Simulation summary

1. hexagonal bismuth platinum oxide BiPt3O8 in P63mc, temp. 600 K: r2SCAN (remark: metallic, and in good metals electrons carry most of the heat; the lattice part leaves out scattering by electrons, so may be too high) lattice thermal conductivity within one 100 nm grain (a) 6.2 W/(m K), lattice thermal conductivity within one 100 nm grain (b) 6.2 W/(m K), lattice thermal conductivity within one 100 nm grain (c) 1.5 W/(m K)
2. Li6Pb2O7 in P-1: r2SCAN highest phonon frequency 705 cm-1, highest longitudinal phonon frequency at gamma 704 cm-1, mean phonon frequency 344 cm-1, Debye temperature of the mean phonon frequency 661 K, widest phonon gap 0 cm-1, zero point energy 64.1 meV/atom
3. orthorhombic CdC2H3PO3·H2O in Pmn21: r2SCAN+rVV10 and r2SCAN electron Frohlich coupling 4.05, electron polaron binding 174 meV, hole Frohlich coupling 6.59, mean longitudinal polar phonon 39 meV
4. Ca3SnH2 in Cmcm, holes: r2SCAN + SOC (remark: The undoped crystal's own electrons and holes change the coefficient by 10 μV/K or more up to 10¹⁹ per cm³ at 600 K and up to 10²⁰ at 900 K, and the second set's often at heavier doping and lower temperature too. Those values, of which some even have their sign reversed, hang on the gap, and on giving electrons and holes the same relaxation time. r2SCAN usually makes a gap too narrow. HSE06 gives these bands a gap of 0.51 eV) highest power factor over relaxation time (with a coefficient of at least 100 microvolt per K, 300 K) 4.9 ×10¹⁰ W/(m K² s)